Simulation summary

We ran LDA on the (110) surface plane of InAgAuCa in F-43m, #216 (t_film = 4.9 Å) and found that its work function is 3.4 eV.

We ran PBEsol on the (110) surface plane of Al3Co4Fe in P4/mmm, #123 (t_film = 8.0 Å) and found that its work function is 4.9 eV.

When the (100) surface plane of copper(II) molybdate in Cmcm, #63 (t_film = 8.4 Å) is calculated with PBEsol, the work function is 6.1 eV.

When the (110) surface plane of Al2CuCo2 in I4/mmm, #139 (t_film = 4.0 Å) is calculated with vdW-DF2, the work function is 4.5 eV.

We ran BEEF-vdW on the (10-10) surface plane of Al3TiZr2 in P63/mmc, #194 (t_film = 4.7 Å) and found that its work function is 4.0 eV.

When the (11-20) surface plane of PdPt2Ge4 in R-3m, #166 (t_film = 7.9 Å) is calculated with HSE06, the work function is 4.7 eV.

We ran LDA on the (110) surface of Ta2Mo3 in P4/mmm (6.7 Å film) and found that its work function is 4.6 eV.

We ran HISS on the (101) surface plane of CdZr in P4/nmm, #129 (t_film = 8.7 Å) and found that its work function is 3.6 eV.

We ran PBEsol on the (110) surface plane of Ni2LaGeSb in P4/nmm, #129 (t_film = 6.4 Å) and found that its work function is 3.9 eV.

We ran LDA on the (100) surface plane of MnZr2Hf3 in Cmmm, #65 (t_film = 4.9 Å) and found that its work function is 3.9 eV.

When As at the O position in a sheet of germanium(II) oxide (x_As = 25%) is calculated with r2SCAN+SOC (remark: doubtful), the work function is 4.1 eV.

We ran TM on the (110) surface plane of Pt2MoSi2Ge in Pmc21, #26 (t_film = 9.8 Å) and found that its work function is 4.8 eV.

When the (100) surface plane of iridium monoboride in Cmcm, #63 (t_film = 6.0 Å) is calculated with PBEsol, the work function is 5.2 eV.

When the (100) surface plane of ZnNi8Ir2 in C2/m, #12 (t_film = 12.2 Å) is calculated with r2SCAN, the work function is 4.8 eV.

We ran r2SCAN on the (10-10) surface of Ti2TaRu6Al3 in P-3m1 (11.1 Å film) and found that its work function is 4.2 eV.

When the (100) surface plane of NbZrHf2N4 in I-4m2, #119 (t_film = 6.7 Å) is calculated with HSE06, the work function is 2.0 eV.